1. Cl$_6$MoTl$_2$ (I4/mmm): r2SCAN+U density 4.86 g/cm³